We ran r2SCAN+rVV10 on Tl3CeBi2S6 (C2/m, no. 12) and found that its minimum bismuth–sulfur bond distance d_min is 2.83 Å, its minimum cerium–sulfur bond distance d_min is 2.85 Å and its minimum thallium–sulfur bond distance d_min is 3.19 Å. We ran r2SCAN on FePd8 (I4/mmm, no. 139) and found that its ħω_p is 5.66 eV, its root-mean-square Fermi velocity is 4.88 ×10⁵ m/s, its ρλ is 9.53 ×10⁻¹⁶ Ω m², its lowest free-carrier plasma energy is 5.66 eV, its largest principal plasma frequency is 5.68 eV and its ρλ along the most favorable axis is 9.31 ×10⁻¹⁶ Ω m². We ran r2SCAN on La3Co2Ge4 (C2/m) and found that its bulk modulus K is 74 GPa. We ran r2SCAN on AgPtO3 (R-3) and found that its optical reflectivity R at 450 nm is 29 %, its optical reflectivity R at 550 nm is 20 %, its optical reflectivity R at 633 nm is 14 % and its optical reflectivity R at 650 nm is 14 %.